Calculated properties

* the aqueous cleavage of the Si-Ge bond of SiH2(GeH3)-GeH3 (a cluster model of SiGe) by HF, 4 further explicit waters, etchant at 1 mol/L, associative path: ωB97M-V/SMD//B3LYP-D4 (remark: this method missed its lab check; a structure keeps a stray imaginary mode; ωB97M-V's barriers for Ge and SiGe are far above those from measured etch rates) Gibbs free energy barrier at 25 °C (largest rise from the reactants or any preceding minimum) 92.5 kJ mol⁻¹, lg(k/s⁻¹) per bond from Eyring theory at 25 °C and c(etchant) = 1 mol/L -3.4, log_10 of the second-order transition-state theory rate constant per bond in M⁻¹ s⁻¹ (25 °C, dilute limit) -3.4
* polar orthorhombic (Pca21) Hf0.5Zr0.5O2 with Gd on 6.25% of the cation sites, Ti on 3.12% of the cation sites and compensating vacancies on 1.56% of the O sites, stress-free, one quasi-random Zr15Hf14Gd2TiO63 cell, single domain, axis 1 the long one and 3 along the polarization as counted from fluorite: HSE06 (remark: not checked against measurements) elastic stiffness constant C<sub>11</sub> 258 GPa, elastic stiffness constant C<sub>22</sub> 372 GPa, elastic stiffness constant C<sub>33</sub> 376 GPa, elastic stiffness constant C<sub>23</sub> 110 GPa, elastic stiffness constant C<sub>13</sub> 64 GPa, elastic stiffness constant C<sub>12</sub> 93 GPa
* a free-standing (011) film of 8 cation layers cut from polar orthorhombic (Pca21) Hf0.5Zr0.5O2, polar axis c, Hf and Zr in alternate planes, with 3 H2O taken up on each face and 1 × (H⁺ taken off on the positive face and H⁺ added on the negative face) per 37 Å² cell: r2SCAN on r2SCAN+rVV10 geometries (remark: not checked against measurements; some molecules are loosely bound and turn easily; sensitive to the arrangement of H) vacuum-level shift on going from the negatively to the positively polarised face -0.65 eV
* AlN, Ti<sub>Al</sub>–H<sub>i</sub> complex, charge -1, spin 1/2, about Cs symmetry, nucleus: N with 3 Al at 1.85 to 1.86 Å and 1 Ti at 2.13 Å, 2.13 Å from the atom with the most spin: DD-PBE0 on HSE06 geometries ¹⁴N isotropic hyperfine coupling constant -2.19 MHz, ¹⁴N anisotropic hyperfine constant b (A∥ = a + 2b) 0.96 MHz, e²Qq/h (¹⁴N) -0.53 MHz, site spin magnetisation (Voronoi-cell integration) 0.025 electrons
* monoclinic HfO2 [P21/c], Al on Hf's site next to Sc on Hf's site, charge -1, spin 1/2, about C1 symmetry, nucleus: Sc with 7 O at 2.04 to 2.76 Å, part of the defect, 2.76 Å from the atom with the most spin: DD-PBE0 on HSE06 geometries (remark: transition-metal guests' couplings missed their lab check; this charge is never the stable one) isotropic ⁴⁵Sc hyperfine coupling constant A<sub>iso</sub> 2.61 MHz, ⁴⁵Sc dipolar hyperfine coupling constant T (A<sub>∥</sub> = a<sub>iso</sub> + 2T) 2.06 MHz
* β-Si<sub>3</sub>N<sub>4</sub> (0001) with surface densities of 6.0 nm⁻² for NH<sub>2</sub> and 6.0 nm⁻² for NH, C atom (in C6H18N3Zr; bonded to 3 H and C; one of 2 alike) of the adsorbed product of the step N-Zr(NEtMe)3* + NH3 → N-Zr(NH2)(NEtMe)2* + HNEtMe (earlier: Zr(NEtMe)4 binds at N-H and loses NEtMe as HNEtMe), surface coverage 0.67 nm⁻²: PBEsol ΔSCF on r2SCAN+rVV10 geometries (remark: its lab check passed, but had no case like this; the product may have lower forms) binding energy E<sub>b</sub> of the carbon 1s level with respect to the vacuum level of the surface without adsorbates (calibrated to one measured line) 288.68 eV
* InAs [F-43m], under a constant hydrostatic pressure of 8 GPa, in shear on (111) along [11-2], other stresses relaxed, stress and strain counted from the hydrostatic state: RPBE Cauchy shear stress at 21% shear strain 2.08 GPa, Cauchy shear stress at 24.5% shear strain 2.11 GPa, Cauchy shear stress at 28% shear strain 2.10 GPa, Cauchy shear stress at 31.5% shear strain 1.94 GPa
* Ti solute at the Σ5 (310)[001] STGB in bcc W, substitutional at W site, 1.26 solute atoms/nm²: PBEsol + Landauer transport (remark: the same calculation in r2SCAN missed its lab check on pure metals' clean boundaries; the solute hardly binds there; the solute's site lies off the boundary plane; may not be converged) segregation-induced change in GB specific resistance 0.060 fΩ m², specific resistance 1.09 fΩ m², mean reflection coefficient for electrons 51.0 %, Landauer conductance per unit cross-sectional area 0.4668 ×10¹⁵ S/m²
* hydroxylated α-Al2O3(0001), with 5.1 terminal OH and 5.1 bridging OH per nm², reaction O-H* + SiH3(NiPr2) → O-SiH3* + HNiPr2 (first ligand exchange), 1.37 nm² cell: transition-state theory on ωB97M-V//r2SCAN+rVV10 (remark: r2SCAN+rVV10 missed its lab check on barriers) log10 of the rate constant in s⁻¹ from the adsorbed state at 100 °C 1.9, log10 of the rate constant in s⁻¹ from the adsorbed state at 200 °C 4.2, log10 of the rate constant in s⁻¹ from the adsorbed state at 300 °C 5.7, log10 of the rate constant in s⁻¹ from the adsorbed state at 400 °C 6.7
* clean Ru(0001) surface, band of the symmetric W-C stretch of C bonded to O and W (one mode per cell) at the reacting site before the step W(CO)5* → W(CO)4* + CO* (earlier: W(CO)6 dissociates at its bond to CO), simulation cell of 1.0 nm²: rev-vdW-DF2 (remark: such values missed their lab check in r2SCAN+rVV10) wave number (harmonic) 427 cm⁻¹
* SiO<sub>2</sub>(101) (α-cristobalite, 4.9 single silanols/nm²), band of the O-H stretch of OH bonded to Hf and Si (one mode per cell) at the reacting site after the step O-Hf(OMe)3* → O-HfH(OMe)2* + H2C=O (earlier: Hf(OMe)4 monomer binds at O-H and loses OMe as MeOH), simulation cell of 1.6 nm²: PBEsol (remark: not checked against measurements; another conformer than in r2SCAN+rVV10; the product may have lower forms) I<sub>IR</sub> per cell (E ⊥ surface) 11 km/mol
* cubic InP [F-43m, No. 216], struck P lattice atom, PKA coordinated by 4 In, 144-atom supercell, 0 K, recoil direction [0.17 -1 0.01], 48° from the direction to a bonded neighbor, impact parameter 1.7 Å with the In atom 4.6 Å ahead: r2SCAN molecular dynamics (remark: not checked against measurements; from the kinematics of one head-on collision with a free atom) threshold H ion energy for any lasting displacement damage 123 eV, threshold He ion energy for any lasting displacement damage 37.0 eV, threshold B ion energy for any lasting displacement damage 19.6 eV, threshold F ion energy for any lasting displacement damage 15.9 eV, threshold Ar ion energy for any lasting displacement damage 15.2 eV, threshold As ion energy for any lasting displacement damage 18.1 eV
* MgO, N<sub>O</sub>–Na<sub>Mg</sub> complex, charge -1, spin 1/2, about C4v symmetry, nucleus: Mg with 5 O at 2.09 to 2.14 Å and 1 N at 2.12 Å, 2.12 Å from the atom with the most spin, mean of 4 alike: r2SCAN on HSE06 geometries ²⁵Mg quadrupolar coupling constant C<sub>Q</sub> -5.71 MHz, site spin magnetisation (Voronoi-cell integration) -0.003 electrons
* the reaction Mo(C6H6)2* → Mo(cyclo[CCHCHCHCHCH])(C6H6)* + H* on Mo(321) precovered with 6.6 CO per nm², 1.67 nm² cell: r2SCAN+rVV10//rev-vdW-DF2 (remark: the same calculation in rev-vdW-DF2 missed its lab check on clean surfaces' barriers; a bond is so stretched that an adsorbate may be little more than its pieces) E<sub>TS</sub> − E<sub>IS</sub>, with the adsorbed reactant as initial state 0.82 eV
* CO-precovered Ir(111) (7.8 CO per nm²) with adsorbed N<sub>2</sub>, A = 1.03 nm²: RPBE//rev-vdW-DF2 (remark: the same calculation in rev-vdW-DF2 missed its lab check on clean surfaces) chemisorption or physisorption energy (negative if bound) 0.57 eV, weakening of adsorption relative to the clean surface (positive if weaker) 0.74 eV
* O<sub>2</sub>(ads) → 2 O(ads) on Rh(111) covered with 9.9 CO nm⁻², A = 1.01 nm²: harmonic transition-state theory on rev-vdW-DF2 (remark: this method missed its lab check on clean surfaces' barriers; any barrier to entering the layer is left out) log10(reaction probability per collision from the gas) at 300 °C, site blocking by the layer ignored 0.0
* unsupported 6-cation-layer (100) slab cleaved from ferroelectric o-HfO<sub>2</sub> (Pca21), c-polar, 1×2 surface cell (51 Å²), clean faces, 1 Ba_Hf + 1 V_O, in the middle of the film: r2SCAN on r2SCAN+rVV10 geometries (remark: not checked against measurements) E<sub>sol</sub> per Ba (rocksalt BaO → monoclinic HfO<sub>2</sub>) 1.761 eV per Ba, magnitude of the dopant-induced change in the vacuum potential step across the slab 0.94 eV
* clean Ta(110) surface, surface Ta atom (bonded to 10 Ta, and to 2 C of the adsorbate; level with the adsorbate-free surface's top heavy atom; one of 2 alike) beside intact adsorbed hexafluoroacetylacetone (enol), surface coverage 0.81 nm⁻²: r2SCAN+rVV10 shortest Ta–Ta bond length 2.76 Å, maximum bond distance r<sub>max</sub>(Ta–Ta) 3.51 Å, min. Ta-C bond length (C in adsorbate) 2.20 Å, Ta-C bond length to adsorbate (max) 2.41 Å
* an O vacancy with added N near the interface of amorphous HfO2 on amorphous In3GaZn2O8, 2.9 Å into the amorphous In3GaZn2O8 from interface 1: TASK (remark: one site in one model; shallow levels aren't counted; the passivant doesn't stay bonded at the defect; includes a wider rearrangement of the stack; a more oxidized form may be more stable; its depth differs with its charge) preferred charge state for a Fermi level at the valence band top of amorphous In<sub>3</sub>GaZn<sub>2</sub>O<sub>8</sub> 5 e
* H_i in a-In-Sn-O (In:Sn = 5:1), mean across sites: r2SCAN + transition-state theory (remark: a learned potential made the glass; not checked against measurements) common logarithm of the proton jump frequency in s⁻¹ from one O to another over the lowest barrier, charge state +1, at 100 °C 5.8, common logarithm of the proton jump frequency in s⁻¹ from one O to another over the lowest barrier, charge state +1, at 250 °C 7.8, common logarithm of the proton jump frequency in s⁻¹ from one O to another over the lowest barrier, charge state +1, at 400 °C 8.9
* unmodified TiN (100) surface, ordered monolayer of the thiol C6H5F9S (R-SH → RS* + ½ H2, R = 1H,1H,2H,2H-perfluorohexyl), molecular coverage 3.74 nm⁻², 2 per periodic cell: r2SCAN+rVV10 on rev-vdW-DF2 geometries (remark: not checked against measurements) grafting energy per molecule from the vapour onto the ungrafted surface (favourable when negative) -1.80 eV, work function of the bare surface 2.78 eV
* a 4-atom Al cluster on bare Ge(100), with buckled dimers (p(2×2)), lowest form found, unreacted with the surface: HSE06+D3(BJ)//r2SCAN+rVV10 (remark: the same calculation in r2SCAN+rVV10 missed its lab check; the intact adatom is only metastable) energy gain per atom on clustering of isolated adatoms (positive if clustering is favorable) 0.52 eV
* reaction Ni(dmap)2(g) + 2 Al(CH3)3(g) + H2(g) → Ni(s) + 2 Al(dmap)(CH3)2(g) + 2 CH4(g), dmap: 1-dimethylamino-2-propoxide: r2SCAN+rVV10//rev-vdW-DF2 (remark: this method missed its lab check, putting depositions too far uphill) electronic energy change of the reaction, ΔE -5.61 eV, reaction free energy ΔG(T = 200 °C, p<sub>i</sub> = 1 bar for each gas) -5.14 eV, reaction free energy ΔG(T = 300 °C, p<sub>i</sub> = 1 bar for each gas) -5.08 eV, reaction free energy ΔG(T = 400 °C, p<sub>i</sub> = 1 bar for each gas) -5.02 eV
* amorphous ternary oxide containing indium and zinc in a mole ratio of 1 to 5, Zn atom (neighbours O at 1.90, 1.93 and 2.01 Å; H at 1.82 Å; nearest metal Zn at 2.85 Å; 1.82 Å from the defect) at an O vacancy holding one H (charge +1; as H on metal; the missing O was bonded to 2 In and 2 Zn; nearest metals Zn at 2.0 Å, In at 2.2 Å, Zn at 2.3 Å, In at 2.4 Å and In at 2.8 Å): HSE06 ΔSCF on r2SCAN geometries (remark: not checked against measurements; a learned potential made the glass; without the cell's charged background, about 0.2 eV higher per unit of positive charge) XPS chemical shift ΔE<sub>b</sub> of the Zn 2p level relative to its mean in the defect-free film -0.08 eV
* (2×1)-reconstructed Si(100) surface with one H per dimer atom, of which 6.8 per nm² are then replaced with Br, recoil ejection of SiBr from the surface, 1.18 nm² cell, 0 K, initial velocity along the outward normal given to the whole SiBr unit, which is anchored by 3 Si-Si bonds and whose Si sits 2.10 Å below the top atom: r2SCAN (remark: Bader's method divides the host's own bonds unreliably) net Bader charge of the kicked silicon atom prior to recoil 0.59 e, mean Bader charge on the bonded Si neighbors before the kick 0.21 e
* elementary step CH<sub>3</sub>NCH<sub>2</sub>* + * → CH<sub>3</sub>NCH* + H* on Ni<sub>2</sub>Al<sub>3</sub>(10-11) with Al termination: harmonic transition-state theory on rev-vdW-DF2 (remark: this method missed its lab check on barriers) log10 k<sub>fwd</sub> (s⁻¹) at 200 °C 7.7, log10 k<sub>fwd</sub> (s⁻¹) at 300 °C 8.7, log10 k<sub>fwd</sub> (s⁻¹) at 400 °C 9.5, log10 k<sub>b</sub> (s⁻¹ per site, unit coverages) at 300 °C 6.6, log10 of the reactive uptake coefficient per gas-surface collision at T = 300 °C 0.0
* 2H-MoS2 (P63/mmc) with F on 6.25% of the S sites (2.3×10²¹ cm⁻³), bulk layered crystal, periodic array of neutral dopants, at the undoped r2SCAN+rVV10 lattice, site symmetry m, no spin-orbit coupling: TASK on r2SCAN+rVV10 geometries (remark: not checked against measurements; another form is close in energy, and other methods may prefer it; other states lie between the host-like edges) calculated E<sub>LUMO</sub> − E<sub>HOMO</sub> of the doped cell over the sampled k-points 0.477 eV
* (21-34) twin boundary in Mg-type Hf: PBEsol (remark: not checked against measurements) work of separation per unit area 3.39 J/m^2
* gaseous Ti(OMe)4(SMe2), name: (dimethyl sulfide)tetramethoxotitanium: binary-encounter-Bethe (BEB) theory on G0W0 levels//ωB97X-D3(BJ) (remark: not checked against measurements) electron-impact ionisation rate coefficient for Maxwellian electrons at kT = 2 eV 9.2e-16 m³/s, electron-impact ionisation rate coefficient for Maxwellian electrons at kT = 3 eV 7.2e-15 m³/s, electron-impact ionisation rate coefficient for Maxwellian electrons at kT = 5 eV 4.6e-14 m³/s, electron-impact ionisation rate coefficient for Maxwellian electrons at kT = 10 eV 2.4e-13 m³/s
* Pca2_1 Hf<sub>0.5</sub>Zr<sub>0.5</sub>O<sub>2</sub>(111) ferroelectric capacitor with Ir(111) electrodes under short-circuit boundary conditions, 6 cation planes thick, ordered alloy, fcc Ir strained to fit the film, abrupt single-domain model, polarization counted from cubic fluorite, with 1/2 O added for each outermost cation at its top interface: PBEsol on r2SCAN+rVV10 geometries (remark: not checked against measurements; such voltages were far off in lab checks, mostly with the wrong sign) (φ<sub>n</sub>^top − φ<sub>n</sub>^bottom)/e at zero displacement field 0.47 V
* ZnO, Cu<sub>Zn</sub>–Na<sub>Zn</sub> complex, charge -1, spin 1/2, about Cs symmetry, nucleus: O with 3 Zn at 1.95 to 1.97 Å and 1 Cu at 2.00 Å, 2.0 Å from the atom with the most spin, mean of 2 alike: HSE06 smallest-magnitude principal value of the ¹⁷O hyperfine tensor -10.6 MHz, intermediate-magnitude principal value of the ¹⁷O hyperfine tensor -11.0 MHz, ¹⁷O HFC principal value A<sub>ii</sub> (greatest in magnitude) -33.8 MHz, core spin-polarisation contribution to A<sub>iso</sub>(¹⁷O) 5.67 MHz
* clean Pd(111) surface, F atom (in F2N; bonded to N; one of 2 alike) of reacted NF3 (split into F2N (on Pd) and F (on Pd)), surface coverage 0.95 nm⁻²: RPBE ΔSCF on r2SCAN+rVV10 geometries (remark: its lab check passed, but had no case like this; other products may be lower) F 1s binding energy (referenced to the Fermi level, calibrated to one measured line) 684.81 eV